DFT results

## β-Si3N4(0001) with surface densities of 6.0 nm⁻² for NH2 and 6.0 nm⁻² for NH, band of the Ru-C stretch of CH bonded to two C and Ru (mixed with the skeletal bend at CH bonded to two C and Ru; one mode per cell) at the reacting site after the step Ru(chd)(CO)3 → Ru(chd)(CO)2* + CO (chd = 1,3-cyclohexadiene), A_cell = 1.5 nm²
r²SCAN+rVV10 results
remark: such values missed their lab check in r2SCAN+rVV10; the product may have lower forms
harmonic normal-mode frequency: 445 cm^-1
harmonic frequency of the deuterated isotopologue (D replacing H): 404 cm^-1